B2Se2S (space group Cmcm) by HSE06+D3 -> computed electronic band gap 2.05 eV
Ga1 Ni3 (space group Fm-3m, no. 225) by DFT (r2SCAN) -> formation energy from the elements -0.22 eV/atom
Co4 Mn1 Pr1 (space group P6_3/mmc, no. 194) by DFT (r2SCAN) -> cell volume per atom 15.0 Å³/atom
B1 Cs1 Na2 P2 (space group I4/mmm, no. 139) by DFT (r2SCAN) -> volumetric mass density 2.54 g/cc, decomposition energy ΔE_d (compound minus competing phases) -18 meV per atom, atomisation energy per atom 3.17 eV/atom
Lu3 N4 Ta1 (space group Pm-3m, no. 221) by DFT (r2SCAN) -> volumetric mass density 12.84 g/cc, decomposition energy ΔE_d (compound minus competing phases) 109 meV per atom, atomisation energy per atom 6.80 eV/atom, density of states at the Fermi level 0.19 per eV per atom
Al4 C1 N3 O1 Sc1 (space group R3m, no. 160) by DFT (r2SCAN) -> net magnetic moment μ 0.00 μ_B/atom
Cr1 La2 O6 (space group I-42m, no. 121) by DFT (PBE) -> net magnetic moment μ 0.00 μ_B/atom
H1 Na1 Se2 V2 (space group C2/m, no. 12) by hybrid DFT (HSE06) -> net magnetic moment μ 0.00 μ_B/atom
F5 Fe1 K1 Rb2 (space group P-42_1m, no. 113) by r²SCAN+U -> volumetric mass density 3.65 g/cc, decomposition energy ΔE_d (compound minus competing phases) 20 meV per atom
Fe2 Ga3 S12 Sc3 (space group P6_3, no. 173) by DFT (r2SCAN) -> largest atom-resolved magnetic moment 3.29 μB, volume magnetization μ_0M 0.00 T
N3 P1 Si1 (space group C2/c, no. 15) by hybrid DFT (HSE06) -> computed lowest direct bandgap 3.10 eV
NaCo4S5 (space group P-6m2) by DFT (r2SCAN) -> largest atom-resolved magnetic moment 2.05 μB, volume magnetization μ_0M 0.00 T, absolute DOS spin polarization at E_F 0.0 %
O6 Pb2 W1 Zn1 (space group Pmn2_1, no. 31) by r²SCAN+rVV10 -> net magnetic moment μ 0.00 μ_B/atom
Ba2 O6 Ta1 Y1 (space group Fm-3m, no. 225) by hybrid DFT (HSE06) -> cell volume per atom 15.1 Å³/atom
Fe1 K1 O4 Ru1 (space group I-4, no. 82) by DFT (PBE) -> net magnetic moment μ 0.14 μ_B/atom
Cl6 Na2 Ni1 (space group Fm-3m, no. 225) by DFT (PBE) -> net magnetic moment μ 0.00 μ_B/atom